Calculated properties

When MgHfN2(101) surface (space group I4_1/amd) (outermost layer MgN, subsurface HfN) is calculated with DFT-r2SCAN, the γ_surf is 1.73 J m-2.
When Y3CuGeS7(10-10) surface (space group P6_3) (outermost layer S, subsurface S and Y) is calculated with DFT-r2SCAN, the γ_surf is 0.67 J m-2.
We ran r2SCAN+rVV10 on Y6RhSb2(10-10) surface (space group P-62m) (outermost layer Y, subsurface Sb) and found that its γ_surf is 1.06 J m-2.
We ran DFT-r2SCAN on Zr5AlPb2(100) surface (space group I4/mcm) (outermost layer Zr, subsurface Pb) and found that its γ_surf is 1.45 J m-2.
We ran DFT-r2SCAN on Ba5Si2N6(021) surface (space group P2_12_12_1) (outermost layer 2 Ba, subsurface Ba, N, N and 2 Ba) and found that its γ_surf is 0.70 J m-2.
We ran DFT-r2SCAN on Zr6ON(10-11) surface (space group R-3) (outermost layer a half layer of O, subsurface Zr) and found that its γ_surf is 1.91 J m-2.
When the (10-1) surface of HfTe3 (space group P21/m) (ending in Te over 2 Te) is calculated with r2SCAN+rVV10, the γ_surf is 0.31 J m-2.
We ran DFT-r2SCAN on CaPt2Al2(103) surface (space group I4/mmm) (outermost layer Al, subsurface Pt) and found that its γ_surf is 1.19 J m-2.
We ran DFT-r2SCAN on Ca5InAl2(001) surface (space group I4/mcm) (outermost layer a half layer of In, subsurface 2 Ca) and found that its γ_surf is 0.63 J m-2.
When the (100) surface of C11H18CdO10 (space group P-1) (ending in O (out of H2O) over H (out of CH2), H (out of HO), CO2 (out of CHO2), H (out of CHO2), O (out of HO), CH (out of CH2), 2 H (out of H2O) and 2 C) is calculated with r2SCAN+rVV10, the γ_surf is 0.31 J m-2.
We ran DFT-r2SCAN on vanadium metal(100) surface (space group Im-3m) (outermost layer V, subsurface V) and found that its γ_surf is 2.60 J m-2. Experimentally, V (bcc, Im-3m) has a mean surface energy of 2.5 J/m².
When V8Ru(310) surface (space group I4/mmm) (outermost layer 3 V, subsurface V2Ru) is calculated with DFT-r2SCAN, the γ_surf is 2.97 J m-2.
When Y4ON3(110) surface (space group Pm-3m) (outermost layer a half layer of Y2N2, subsurface Y2ON) is calculated with DFT-r2SCAN, the γ_surf is 1.74 J m-2.
We ran DFT-r2SCAN on TiAu(001) surface (space group P4/mmm) (outermost layer a half layer of Au, subsurface Ti) and found that its γ_surf is 1.87 J m-2.
When Mn3Sb4(N2H4)2(OH)2S8(001) surface (space group P-1) (outermost layer Sb, subsurface S, S, Sb and S) is calculated with r2SCAN+rVV10, the γ_surf is 0.51 J m-2.
We ran DFT-r2SCAN on Zr2Fe3Si(10-10) surface (space group P6_3/mmc) (outermost layer Zr2Fe, subsurface 2 Fe) and found that its γ_surf is 2.39 J m-2.
When Ti2Ag(101) surface (space group I4/mmm) (outermost layer a half layer of Ag, subsurface Ti) is calculated with DFT-r2SCAN, the γ_surf is 2.08 J m-2.
When Nb4CoSi(101) surface (space group P4/mcc) (outermost layer 2 Nb, subsurface CoSi) is calculated with DFT-r2SCAN, the γ_surf is 2.59 J m-2.
We ran DFT-r2SCAN on Rb2Pt3US6(010) surface (space group Fmmm) (outermost layer a half layer of Rb, subsurface Rb) and found that its γ_surf is 0.18 J m-2.
When Ca3Al2As4(110) surface (space group C2/c) (outermost layer Ca, subsurface As) is calculated with DFT-r2SCAN, the γ_surf is 0.84 J m-2.
We ran DFT-r2SCAN on paramontroseite vanadium(IV) oxide(100) surface (outermost layer O, subsurface V) and found that its γ_surf is 0.50 J m-2.
We ran DFT-r2SCAN on YAl2Si2(10-10) surface (space group P-3m1) (outermost layer a half layer of Y, subsurface AlSi) and found that its γ_surf is 1.25 J m-2.
We ran DFT-r2SCAN on YCuS2(001) surface (space group P2_12_12_1) (outermost layer S, subsurface YCu) and found that its γ_surf is 0.60 J m-2.
When the (102) surface of potassium hexafluoroniobate(V) (space group P4_2/mcm) (outermost layer F, subsurface F and F) is calculated with DFT-r2SCAN, the γ_surf is 0.13 J m-2.
We ran r2SCAN+U on the (0001) surface of Fe2ScF9 (space group P-3m1) (ending in half a plane of F over Fe) and found that its γ_surf is 0.86 J m-2.
When Gd2Ni2In(010) surface (space group Cmmm) (outermost layer a half layer of In, subsurface Gd) is calculated with DFT-r2SCAN, the γ_surf is 1.18 J m-2.
When Al2MoO6(101) surface (space group P4_2/mnm) (outermost layer O, subsurface Al, O, O and Mo) is calculated with DFT-r2SCAN, the γ_surf is 1.12 J m-2.
When the (001) surface of HfNiGe (space group Pnma) (ending in Ni over Ge) is calculated with DFT-r2SCAN, the γ_surf is 2.19 J m-2.
When α-hydrogen iodate(001) surface (outermost layer O, subsurface O) is calculated with r2SCAN+rVV10, the γ_surf is 0.51 J m-2.
We ran r2SCAN+rVV10 on the (110) surface of rock-salt YBi (space group Fm-3m) (ending in half a plane of YBi over YBi) and found that its γ_surf is 1.00 J m-2.
We ran DFT-r2SCAN on bismuth indate(110) surface (space group C2/c) (outermost layer a half layer of In, subsurface O) and found that its γ_surf is 1.06 J m-2.
When Ru6AlSi5(001) surface (space group Immm) (outermost layer Ru2Si2, subsurface Ru2AlSi) is calculated with DFT-r2SCAN, the γ_surf is 1.93 J m-2.